compound & system & method & remark & result \\
\hline
amorphous Al₂O₃ surface with an OH density of 7.2 nm⁻² & inhibitor layer of phenol (bound by phenol + OH* → C6H5O* + H2O), in-plane cell area 1.11 nm² & HSE06-D3(BJ)//r²SCAN+rVV10 & r2SCAN+rVV10 missed its lab check on layers' densities and losses; one patch of a glass that a learned potential made; the slab has a lower form & saturation coverage, until sites run out or further molecules gain over 0.7 eV less than the first 3.6 molecules per nm² \\
amorphous SiO2 with 4.1 OH per nm² & inhibitor layer of (dimethylamino)dimethyl(3,3,3-trifluoropropyl)silane (bound by SiMe2(C2H4CF3)(NMe2) + H* → SiC5H10F3* + C2H7N), 1.45 nm² cell & r²SCAN+rVV10 & this method missed its lab check on layers' densities and losses; one patch of a glass that a learned potential made; the slab has a lower form & saturation coverage, until sites run out or further molecules gain over 0.5 eV less than the first 2.1 molecules per nm² \\
wurtzite-type CoO(0001) surface with a bridging OH coverage of 5.7 nm⁻² (model of the native oxide of Co) & inhibitor layer of acetic acid (bound by AcOH + OH* → C2H3O2* + H2O), in-plane cell area 1.40 nm² & optB88-vdW//r²SCAN+rVV10 & r2SCAN+rVV10 missed its lab check on layers' densities and losses; this method nearly closes the oxide's gap & saturation coverage, until sites run out or further molecules gain over 1.0 eV less than the first 5.7 molecules per nm² \\
amorphous WO3 with 4.1 OH per nm² (a model of tungsten's native oxide) & inhibitor layer of trimethoxy(propyl)silane (bound by Si(nPr)(OMe)3 + H* → SiC5H13O2* + CH4O), 1.46 nm² cell & rev-vdW-DF2//r²SCAN+rVV10 & r2SCAN+rVV10 missed its lab check on layers' densities and losses; one patch of a glass that a learned potential made & saturation coverage, until sites run out or further molecules gain over 1.0 eV less than the first 2.0 molecules per nm² \\
clean Ru(0001) & inhibitor layer of HCOOH (bound by HCOOH → CHO2* + ½ H2), in-plane cell area 1.57 nm² & RPBE//r²SCAN+rVV10 & r2SCAN+rVV10 missed its lab check on layers' densities and losses & saturation coverage, until sites run out or further molecules gain over 1.2 eV less than the first 7.6 molecules per nm² \\
clean (100)-oriented TiN surface & inhibitor layer of butanoic acid (bound by nPrCOOH → C4H7O2* + ½ H2), in-plane cell area 1.78 nm² & RPBE//r²SCAN+rVV10 & r2SCAN+rVV10 missed its lab check on layers' densities and losses; its electronic state is in doubt & saturation coverage, until sites run out or further molecules gain over 1.6 eV less than the first 5.0 molecules per nm² \\
amorphous MoO3 with 4.1 OH per nm² (a model of molybdenum's native oxide) & inhibitor layer of pyridine (bound by pyridine → C5H4N* + H*), 1.46 nm² cell & HSE06-D3(BJ)//r²SCAN+rVV10 & r2SCAN+rVV10 missed its lab check on layers' densities and losses; its electronic state is in doubt; not fully relaxed; one more molecule would fit; one patch of a glass that a learned potential made; sensitive to the site; some protons have moved; this layer may not form & saturation coverage, until sites run out or further molecules gain over 1.0 eV less than the first 2.0 molecules per nm² \\
Si(100)-(2×1), with one H on each dimer atom & inhibitor layer of ethanol (bound by EtOH → C2H5O* + H*, opening a bond of the surface), 1.18 nm² cell & ωB97M-V//r²SCAN+rVV10 & r2SCAN+rVV10 missed its lab check on layers' densities and losses; this layer may not form & saturation coverage, until sites run out or further molecules gain over 0.5 eV less than the first 3.4 molecules per nm² \\
amorphous HfO₂ surface with an OH density of 6.7 nm⁻² & inhibitor layer of methoxytrimethylsilane (bound by SiMe3(OMe) + H* → SiC3H9* + CH4O), in-plane cell area 1.19 nm² & optB88-vdW//r²SCAN+rVV10 & r2SCAN+rVV10 missed its lab check on layers' densities and losses; one patch of a glass that a learned potential made & saturation coverage, until sites run out or further molecules gain over 0.5 eV less than the first 3.3 molecules per nm² \\
clean Cu(111) & inhibitor layer of benzoic acid (bound by PhCOOH → C7H5O2* + ½ H2), in-plane cell area 1.48 nm² & optB88-vdW//r²SCAN+rVV10 & r2SCAN+rVV10 missed its lab check on layers' densities and losses & saturation coverage, until sites run out or further molecules gain over 0.6 eV less than the first 5.4 molecules per nm² \\
hydroxylated (0001) surface of wurtzite ZnO with 5.6 bridging OH groups per nm² & inhibitor layer of butanethiol (bound by BuSH + OH* → C4H9S* + H2O), in-plane cell area 1.44 nm² & r²SCAN+rVV10 & this method missed its lab check on layers' densities and losses & saturation coverage, until sites run out or further molecules gain over 1.0 eV less than the first 5.5 molecules per nm² \\
clean W(110) & inhibitor layer of isopropanol (bound by iPrOH → C3H7O* + ½ H2), in-plane cell area 1.48 nm² & optB88-vdW//r²SCAN+rVV10 & r2SCAN+rVV10 missed its lab check on layers' densities and losses & saturation coverage, until sites run out or further molecules gain over 1.3 eV less than the first 4.7 molecules per nm² \\
m-ZrO₂(-111) hydroxylated with 4.5 bridging OH nm⁻² & inhibitor layer of ethanol (bound by EtOH + OH* → C2H5O* + H2O), in-plane cell area 1.33 nm² & rev-vdW-DF2//r²SCAN+rVV10 & r2SCAN+rVV10 missed its lab check on layers' densities and losses & saturation coverage, until sites run out or further molecules gain over 0.8 eV less than the first 4.5 molecules per nm² \\
bare Pt(111) & inhibitor layer of butylphosphonic acid (bound by BuPO3H2 → PC4H10O3* + ½ H2), 1.67 nm² cell & rev-vdW-DF2//r²SCAN+rVV10 & r2SCAN+rVV10 missed its lab check on layers' densities and losses; the full layer is bonded otherwise than a lone molecule & saturation coverage, until sites run out or further molecules gain over 0.6 eV less than the first 4.8 molecules per nm² \\
clean Mo(110) & inhibitor layer of pivalic acid (bound by tBuCOOH → C5H9O* + O* + ½ H2), in-plane cell area 1.54 nm² & rev-vdW-DF2//r²SCAN+rVV10 & r2SCAN+rVV10 missed its lab check on layers' densities and losses; the first product reacted further & saturation coverage, until sites run out or further molecules gain over 2.0 eV less than the first 2.6 molecules per nm² \\
amorphous TiO₂ surface with an OH density of 4.1 nm⁻² & inhibitor layer of butylphosphonic acid (bound by BuPO3H2 + OH* → PC4H10O3* + H2O), in-plane cell area 1.46 nm² & rev-vdW-DF2//r²SCAN+rVV10 & r2SCAN+rVV10 missed its lab check on layers' densities and losses; one patch of a glass that a learned potential made & saturation coverage, until sites run out or further molecules gain over 1.1 eV less than the first 3.4 molecules per nm² \\
a-Si₃N₄ with 4.3 NH₂/nm² and 4.3 NH/nm² & inhibitor layer of iodoethane (bound by EtI + H* → C2H5* + HI), in-plane cell area 1.16 nm² & optB88-vdW//r²SCAN+rVV10 & r2SCAN+rVV10 missed its lab check on layers' densities and losses; one patch of a glass that a learned potential made; the full layer is unfavourable at 200 °C and 100 Pa; the slab has a lower form; this layer may not form & saturation coverage, until sites run out or further molecules gain over 0.5 eV less than the first 5.2 molecules per nm² \\
clean Co(0001) & inhibitor layer of butanal (bound by butanal → C4H7O* + ½ H2), in-plane cell area 1.47 nm² & rev-vdW-DF2//r²SCAN+rVV10 & r2SCAN+rVV10 missed its lab check on layers' densities and losses & saturation coverage, until sites run out or further molecules gain over 0.6 eV less than the first 5.4 molecules per nm² \\